Simulation summary

| formula | space group | case | functional | remark | volume per atom [Å³ per atom] |
|---|---|---|---|---|---|
| CdLaZnIn2 | I-4m2 | - | r2SCAN+SOC | - | 24.7 |
| Sn2HfGeN4 | Cm | uniaxially strained by +3% along [010] | PET-MAD-S 1.6+D3(BJ) (machine-learned potential) | - | 15.4 |
| SnPtS2Te2 | P3m1 | -1% (0001) biaxial strain | rVV10 | doubtful: it relaxed to a cell whose proportions differ from the given one's by over 8% | 25.6 |
| TaWGeSi3 | P4mm | - | DFT-HSE06 | - | 14.3 |
| LuSc3O6 | R3 | - | MACE-MPA-0 (machine-learned potential) | - | 12.3 |
| SrAgCuGe2 | I-4m2 | - | DFT-r2SCAN | - | 20.0 |
| Ca2MgN2 | C2/m | -0.5% (001) biaxial strain | DFT (LDA) | - | 16.5 |
| WNi | Cmcm | - | mBEEF | - | 12.7 |